Calculated properties

V_O+H near the SiO2/4H-SiC polar-face interfaces, 3.1 Å into the amorphous SiO2 from interface 1, the Si face, (0001), of 4H-SiC against SiO2 | TASK (remark: one site in one model; the same calculation in HSE06 missed its lab check) | transition level above valence band of 4H-SiC (+1/0): 1.86 eV